Computed values

Q: What does r²SCAN give for Cu at the coincidence interface of Mo(110) with Ta-terminated WC-type TaN(0001) (most stable site, one solute atom per 1.05 nm², matched at 15:14 surface cells, rotated by 0.4°, TaN strained by 1.4% and -0.7%) (remark: an idealized interface, with no sites tried inside the TaN)?
A: The shortest Cu-Mo distance from the solute is 2.66 Å, the shortest Cu-Ta distance from the solute is 2.71 Å, the Bader charge on the Cu solute atom is -0.51 e, the Hirshfeld magnetic moment of the copper solute is 0.00 Bohr magnetons and the Voronoi cell volume of the Cu solute is 16.1 Å^3.

Task: estimate the r²SCAN result for Mo(Cu) Σ3 (111)/[11̄0] symmetric tilt grain boundary, bcc Mo host with Cu at the boundary (ground-state solute position, one solute per 0.69 nm² of boundary).
Answer: shortest Cu-Mo distance from the solute 2.43 Å, Bader charge on the Cu solute atom -0.67 e and Voronoi cell volume of the Cu solute 14.6 Å^3